{"formula": "Al3RuTi", "sg": "#156", "xc": "GGA-PBEsol", "DOS near EF (about ±0.2 eV) [states/eV per atom]": 0.453}
{"formula": "NiSrGe3", "sg": "#107", "xc": "r²SCAN+rVV10", "DOS near EF (about ±0.2 eV) [states/eV per atom]": 0.338}
{"formula": "PdCoY2C", "sg": "#123", "case": "(001) biaxial strain, ε∥ = +2%, ε⊥ = 0", "xc": "GGA-PBEsol", "DOS near EF (about ±0.2 eV) [states/eV per atom]": 0.481, "elastic strain energy [meV atom⁻¹]": 11.64, "average in-plane stress (σxx + σyy)/2 (tensile > 0) [GPa]": 5.260}
{"formula": "Ag2Sb2SeS5", "sg": "#8", "case": "at 3 GPa", "xc": "r²SCAN", "DOS near EF (about ±0.2 eV) [states/eV per atom]": 0.487}
{"formula": "Ni3Pt4Mo", "sg": "#139", "case": "at 6 GPa", "xc": "GAM", "DOS near EF (about ±0.2 eV) [states/eV per atom]": 1.319}
{"formula": "W5Ti4Hf", "sg": "#123", "xc": "TM", "DOS near EF (about ±0.2 eV) [states/eV per atom]": 1.560}
{"formula": "Al2Ni3Co", "sg": "#99", "xc": "DFT-LDA", "DOS near EF (about ±0.2 eV) [states/eV per atom]": 1.044, "maximum atom-resolved spin moment [μB]": 0.062}
{"formula": "InAu", "sg": "#11", "xc": "DFT-LDA", "DOS near EF (about ±0.2 eV) [states/eV per atom]": 0.281, "average Fermi velocity [10⁵ m/s]": 11.34}
{"formula": "Ir3Si2", "sg": "#164", "case": "(0001) biaxial strain, ε∥ = +2%, ε⊥ = 0", "xc": "GGA-PBEsol", "DOS near EF (about ±0.2 eV) [states/eV per atom]": 0.214, "elastic strain energy [meV atom⁻¹]": 20.77, "average in-plane stress (σxx + σyy)/2 (tensile > 0) [GPa]": 11.44}
{"formula": "Hf2MgC", "sg": "#160", "case": "cell parameters taken from MgTi2C", "xc": "GGA-PBEsol", "DOS near EF (about ±0.2 eV) [states/eV per atom]": 0.684, "average Fermi velocity [10⁵ m/s]": 2.907, "c11 [GPa]": 292.1, "c12 [GPa]": 134.0, "c13 [GPa]": 113.9, "c33 [GPa]": 275.1}
{"formula": "Zr3Se2Te4", "sg": "#164", "case": "(0001) biaxial strain, ε∥ = -2.25%, ε⊥ = 0", "xc": "DFT-LDA", "DOS near EF (about ±0.2 eV) [states/eV per atom]": 0.316, "elastic strain energy [meV atom⁻¹]": 9.827, "average in-plane stress (σxx + σyy)/2 (tensile > 0) [GPa]": -2.798}
{"formula": "CrRh3", "sg": "Pm-3m", "case": "+1% biaxial strain in the (001) plane", "xc": "r²SCAN", "DOS near EF (about ±0.2 eV) [states/eV per atom]": 1.027, "average Fermi velocity [10⁵ m/s]": 4.945, "spin polarization near EF [%]": 23.31, "maximum atom-resolved spin moment [μB]": 2.724}
{"formula": "V2CuSi2", "sg": "#127", "xc": "DFT-LDA", "DOS near EF (about ±0.2 eV) [states/eV per atom]": 1.090}
{"formula": "Au3Si", "sg": "Pm-3m", "xc": "HSE", "DOS near EF (about ±0.2 eV) [states/eV per atom]": 0.306, "average Fermi velocity [10⁵ m/s]": 10.02, "GH [GPa]": 10.75, "Young's modulus (Voigt–Reuss–Hill average) [GPa]": 31.40, "c11 [GPa]": 151.1, "c12 [GPa]": 125.7}
{"formula": "Cr2VTa5", "sg": "#139", "case": "(110) biaxial strain, ε∥ = +4.5%, ε⊥ = 0", "xc": "GGA-PBEsol", "DOS near EF (about ±0.2 eV) [states/eV per atom]": 1.388, "elastic strain energy [meV atom⁻¹]": 81.34, "average in-plane stress (σxx + σyy)/2 (tensile > 0) [GPa]": 16.99}
{"formula": "Cd8Ge", "sg": "I4/mmm", "xc": "GGA-PBEsol", "DOS near EF (about ±0.2 eV) [states/eV per atom]": 0.283}
{"formula": "TaZrSTe3", "sg": "#156", "case": "-1.5% (0001) biaxial strain", "xc": "DFT-LDA", "DOS near EF (about ±0.2 eV) [states/eV per atom]": 0.652}
{"formula": "GaIn2P3", "sg": "#71", "xc": "GGA-PBEsol", "DOS near EF (about ±0.2 eV) [states/eV per atom]": 0.535}
{"formula": "Co3As", "sg": "#223", "xc": "DFT-LDA", "DOS near EF (about ±0.2 eV) [states/eV per atom]": 1.547, "spin polarization near EF [%]": -75.04, "maximum atom-resolved spin moment [μB]": 1.369}
{"formula": "Al4Co3Ir", "sg": "#123", "xc": "optB88-vdW", "DOS near EF (about ±0.2 eV) [states/eV per atom]": 0.493}
{"formula": "Cu2GeSTe2", "sg": "Imm2", "case": "+1.5% shear strain between [100] and [010]", "xc": "r²SCAN+SOC", "DOS near EF (about ±0.2 eV) [states/eV per atom]": 0.234}
{"formula": "In2ZnLi", "sg": "#166", "xc": "DFT-LDA", "DOS near EF (about ±0.2 eV) [states/eV per atom]": 0.387}
{"formula": "VInCaF6", "sg": "#149", "case": "+1% axial strain in the [0001] direction", "xc": "BLYP", "DOS near EF (about ±0.2 eV) [states/eV per atom]": 0.917, "spin polarization near EF [%]": 100, "maximum atom-resolved spin moment [μB]": 1.829}
{"formula": "ZnNiCoTi", "sg": "#216", "xc": "DFT-LDA", "DOS near EF (about ±0.2 eV) [states/eV per atom]": 0.848, "average Fermi velocity [10⁵ m/s]": 2.799}
{"formula": "Ag2CdMg3", "sg": "#123", "xc": "r²SCAN", "remark": "doubtful: the k-mesh, or the interpolation on it, may be too coarse", "DOS near EF (about ±0.2 eV) [states/eV per atom]": 0.262}
{"formula": "ZnPt3V2", "sg": "#123", "case": "+1.6% (110) biaxial strain", "xc": "r²SCAN", "DOS near EF (about ±0.2 eV) [states/eV per atom]": 0.560, "elastic strain energy [meV atom⁻¹]": 6.609, "average in-plane stress (σxx + σyy)/2 (tensile > 0) [GPa]": 4.527}
{"formula": "PbIrBa", "sg": "#129", "xc": "r²SCAN", "DOS near EF (about ±0.2 eV) [states/eV per atom]": 0.690}
{"formula": "Sn2TaSSe5", "sg": "#156", "case": "(0001) biaxial strain, ε∥ = -2.25%, ε⊥ = 0", "xc": "SCAN", "DOS near EF (about ±0.2 eV) [states/eV per atom]": 0.241}
{"formula": "NiPdSi2", "sg": "#99", "xc": "HSE", "DOS near EF (about ±0.2 eV) [states/eV per atom]": 0.208, "average Fermi velocity [10⁵ m/s]": 8.642}
{"formula": "TaTi5", "sg": "#189", "case": "+2.4% uniaxial deformation along [0001], cell otherwise fixed", "xc": "mTASK", "DOS near EF (about ±0.2 eV) [states/eV per atom]": 1.220}
{"formula": "TaCu2Al", "sg": "P63/mmc", "xc": "WC", "DOS near EF (about ±0.2 eV) [states/eV per atom]": 0.277}
{"formula": "Bi2Ba", "sg": "#11", "xc": "HSE", "DOS near EF (about ±0.2 eV) [states/eV per atom]": 0.093}